When an In atom (bonded to 5 O; 3.91 Å from the defect) at an O vacancy holding two H (charge +2; as one H on metal and a hydroxyl; the missing O was bonded to 1 In, 1 Ga and 1 Zn; nearest metals Zn at 1.9 Å, Ga at 2.0 Å, In at 2.5 Å, Ga at 2.7 Å and Ga at 3.1 Å) in InGaZnO4 in the amorphous phase is calculated with r²SCAN (remark: not checked against measurements; a learned potential made the glass; without the cell's charged background, about 0.2 eV higher per unit of positive charge; with the core hole its sign may differ), the initial-state In 1s binding-energy shift (relative to its element's mean in the defect-free film) is 0.17 eV and the initial-state In 1s binding-energy shift (relative to the same atom without the defect) is 0.08 eV.